Simulation summary

Compound; System; Method; Remark; Standard reduction potential vs SHE [V]
aqueous half-reaction [Cu(C10H12N2O8)]²⁻ + H2O + e⁻ ⇌ [Cu(C10H12N2O8)(H2O)]³⁻; ligand, in any protonation state: ethylenediaminetetraacetate; ωB97M-V/C-PCM//B3LYP-D4 with no outer waters and a literature proton hydration energy; the same calculation in ωB97M-V/SMD missed its lab check; -0.99
aqueous half-reaction [Sn(H2O)6]⁴⁺ + 2 e⁻ ⇌ [Sn(H2O)5]²⁺ + H2O; -; PBE0-D3(BJ)/SMD//B3LYP-D4 with no outer waters and a literature proton hydration energy; "the same calculation in ωB97M-V/SMD missed its lab check; the method's mean absolute error on like measurements is 0.38 V"; 1.41